First-principles data

Compound & Symmetry & Method & Bulk modulus K [GPa] \\
\hline
TiHg & P4/mmm & r²SCAN & 113 \\
K$_{3}$O$_{14}$V$_{5}$ & P31m & r²SCAN & 44 \\
LiGaMo2O8 & P-1 & r²SCAN & 61 \\
delta-AuSn & - & r²SCAN & 86 \\
BiKMg & P4/nmm & r²SCAN & 22 \\
Cu$_{2}$MgSeSiTe$_{3}$ & Cm & r2SCAN+rVV10 & 58 \\
B$_{2}$FGdO$_{4}$ & P2$_{1}$/c & r²SCAN & 169 \\
Sr3Pd2Zn2P4 & P-3m1 & r²SCAN & 77 \\
MgCd2S3 & Cmc21 & r2SCAN+rVV10 & 62 \\
PuFeSi2 & P21/m & r²SCAN & 119 \\
Co$_{8}$F$_{4}$LuO$_{16}$P$_{3}$ & P1 & r2SCAN+U & 104 \\
Ni$_{6}$SiZr$_{2}$ & C2/m & r²SCAN & 199 \\
Hf2Zr3N4 & C2/m & r²SCAN & 225 \\
Co6Al19 & C2/m & r²SCAN & 129 \\
AlNOZn & Pmc2$_{1}$ & r²SCAN & 172 \\
antiperovskite CCdNi$_{3}$ & - & r²SCAN & 203 \\